DFT results

cubic AlAs, oxygen–hydrogen defect pair (O$_{As}$–H$_{i}$), charge +2, atom: As with 4 Al at 2.40 to 2.53 Å, 2.9 Å from the defect
functional: HSE06 ΔSCF on r²SCAN geometries
remark: such values missed their lab check; one k-point can split like atoms by about 0.3 eV
change in arsenic 3d binding energy from its perfect-crystal value: 0.86 eV

zincblende GaAs (space group No. 216), arsenic–magnesium defect pair (As$_{Ga}$–Mg$_{Ga}$), charge -1, atom: As with 3 Ga at 2.41 to 2.42 Å and 1 Mg at 2.53 Å, 2.5 Å from the defect
functional: PBEsol ΔSCF on r²SCAN geometries
remark: such values missed their lab check; one k-point can split like atoms by about 0.3 eV
change in arsenic 3d binding energy from its perfect-crystal value: -0.58 eV